DFT results

compound & system & method & remark & result \\
\hline
iridium incorporated at one Si lattice site 3.1 Å beneath the Si-terminated (111) surface of TiSi$_{2}$ (C54) & axes a < b < c & RPBE on rescaled rev-vdW-DF2 geometries & the same calculation in rev-vdW-DF2 missed its lab check on pure metals; the clean surface is partly reconstructed & E$_{f}$(Ir_Si) with respect to solid Ir and Si 0.17 eV; ΔE$_{seg}$ (this site minus the equivalent site at 4.4 Å depth) -0.27 eV \\
single Hf-for-Co substitution 0.7 Å under the terminating Si plane of CoSi$_{2}$(111) & - & RPBE on rescaled rev-vdW-DF2 geometries & the same calculation in rev-vdW-DF2 missed its lab check on pure metals; the thin clean slab is slightly more stable with its upper planes slid & substitution energy ΔE$_{sub}$ (Hf source: solid Hf, Co sink: bulk ferromagnetic Co) 0.98 eV \\